Simulation summary

formula  space group  case  theory  remark  result
diamond cubic Si  Fd-3m  C on Si's site next to Te on Si's site, charge +1, C3v symmetry  HSE06 at r²SCAN's lattice  -  average C–Si bond length (3 bonds of the defect C, 64-site supercell, single k-point) 1.926 Å
amorphous HfO2 with 6.7 OH per nm²  -  reaction O-H* + Hf(NMe2)4 → O-Hf(NMe2)3* + HNMe2 (Hf(NMe2)4 = tetrakis(dimethylamido)hafnium) at a full inhibitor layer of butylamine (bound by BuNH2 + OH* → C4H10N* + H2O; 4.2 per nm²), less one molecule per cell,, 1.19 nm² cell, gas at 10 Pa  transition-state theory on r²SCAN+rVV10  not checked against measurements; from a constrained structure, not a true saddle; one patch of a glass that a learned potential made; the separated products may be too high; the top may be a constrained point on the way into the layer; with estimated vibrations  lg(r_net / s⁻¹) per site, competing pathways excluded, T = 150 °C -5.4; lg(r_net / s⁻¹) per site, competing pathways excluded, T = 250 °C -5.8; lg(r_net / s⁻¹) per site, competing pathways excluded, T = 350 °C -6.1
amorphous Si3N4 with 4.3 NH2 and 4.3 NH per 100 Å² of surface  -  reaction PhCOOH → C7H5O2* + H* (by O-H scission, opening one of the surface's Si-N bonds; PhCOOH = benzoic acid), 1.16 nm² cell, gas at 10 Pa  transition-state theory on ωB97M-V//r²SCAN+rVV10  r2SCAN+rVV10 missed its lab check on sticking probabilities; its edge-sharing tetrahedra may be unusually reactive; one patch of a glass that a learned potential made; the saddle covers only part of the step; the slab has a lower form; with estimated vibrations  Arrhenius activation energy of the reaction from the adsorbed state at 250 °C 0.48 eV; log10 of the rate constant from the adsorbed state in s⁻¹ at 250 °C 8.2; log10 of the rate constant of the reverse reaction in s⁻¹ at 250 °C 6.0; log10(forward TOF / s⁻¹) at 250 °C, without the back reaction 4.2
hydroxylated α-cristobalite SiO2(101) with 4.9 single silanols per nm²  -  reaction O-AlMeCl* + H2O → O-AlCl(OH)* + CH4 (co-reactant's ligand exchange; following O-H* + AlMe2Cl → O-AlMeCl* + CH4; the grafted Al is bonded to one O and one OH of the surface), 1.63 nm² cell  transition-state theory on r²SCAN+rVV10  this method missed its lab check on barriers  log10 of the rate in s⁻¹ per unoccupied site for gas-phase reactant at 1 Torr crossing the barrier at 300 °C 1.7; log10 of the rate in s⁻¹ per unoccupied site for gas-phase reactant at 1 Torr crossing the barrier at 400 °C 1.6; lg(k/s⁻¹), adsorbed state → TS, at 100 °C -1.4; lg(k/s⁻¹), adsorbed state → TS, at 200 °C 1.4; lg(k/s⁻¹), adsorbed state → TS, at 300 °C 3.2; lg(k/s⁻¹), adsorbed state → TS, at 400 °C 4.5
gaseous Ru(O2CH)  -  name: (formato)ruthenium  ωB97M-V//ωB97X-D3(BJ)  -  multiplicity of the most stable spin state 4
Si32P4O74 model of phosphosilicate glass with one phosphorus atom per eight silicon atoms  -  one CO2 molecule, at one cell's bottleneck, in a ring of 7 Si, 1 P and 8 O atoms, centred 2.04 Å from the nearest atom of the undisturbed glass, closest contact C to O 2.48 Å, at the transition state  r²SCAN+rVV10  the glass is a bond-switching model  7th highest guest harmonic frequency in the frozen-host approximation 150 cm^-1; 8th highest guest harmonic frequency in the frozen-host approximation 120 cm^-1
hcp Ru(11-20) roughened by 0.75 monolayer of its own atoms on random lattice sites  -  mean of 2 samples, 80 Å² surface cell  LAK + Boltzmann transport  the same calculation in r2SCAN missed its lab check  1 − p, with p the Fuchs specularity parameter (0 for specular reflection) 0.805; resistivity increase due to surface scattering times film thickness, per surface, for thick films, averaged over the direction of current flow 6.18 μΩ cm nm; excess resistivity × film thickness per surface, thick-film limit, for current flow along [0001] 3.53 μΩ cm nm; excess resistivity × film thickness per surface, thick-film limit, for current flow along [1-100] 8.83 μΩ cm nm
4H-SiC  P63mc  Si self-interstitial, 4H polytype, charge -1, spin 1/2, about C1 symmetry, nucleus: Si with 4 C at 1.83 to 1.90 Å, 2.76 Å from the atom with the most spin  DFT-HSE06  this charge is never the stable one; the isotropic part lacks core polarization  Fermi-contact hyperfine coupling a for silicon-29 -21.0 MHz; axial component b of the ²⁹Si hyperfine tensor (A∥ = a + 2b) -1.49 MHz